Calculated properties

Q: What does hybrid DFT (HSE06) give for interstitial H near the interface of amorphous Al2O3 on ZnO(11-20) (2.3 Å into ZnO from interface 1, bonded to 1 O in charge state +1 and to 2 Zn in charge state -1) (remark: one site in one model; shallow levels aren't counted)?
A: The lowest-energy charge state over the entire ZnO bandgap is 1 e.